Simulation summary

| Compound | System | Theory | Remark | Result |
|---|---|---|---|---|
| isolated slab with 6 metal-atom layers built from bulk P42/nmc Hf0.5Zr0.5O2 in the (110) orientation | planes indexed in a 3.6 × 3.6 × 5.2 Å lattice, alternating hafnium and zirconium planes, 2 F replacing oxygen at each of 2 site(s) per 26 Å² per face | r2SCAN+rVV10 | not checked against measurements; it may have no barrier to the lower form; only metastable; the k-mesh can miss a band edge | average ionization potential of the two surfaces 8.02 eV; mean of the top- and bottom-surface EAs 3.30 eV; calculated band gap (counting any surface states) 4.72 eV |
| isolated slab with 3 metal-atom layers built from bulk P42/nmc HfO2 in the (100) orientation | Miller indices referred to a 3.6 × 3.6 × 5.2 Å cell, clean surface | r2SCAN+rVV10 | not checked against measurements; the film left that phase as it relaxed, and what it became depends on the search; the k-mesh can miss a band edge | average ionization potential of the two surfaces 7.07 eV; mean of the top- and bottom-surface EAs 2.96 eV; calculated band gap (counting any surface states) 4.11 eV |
| isolated slab with 5 metal-atom layers built from bulk P21/c ZrO2 in the (-111) orientation | 2×1 lateral cell, bare surfaces | one-shot HSE06 on r2SCAN+rVV10 orbitals and geometries | this method missed its lab check; the k-mesh can miss a band edge | IP (bulk VBM, average of both sides) 7.89 eV |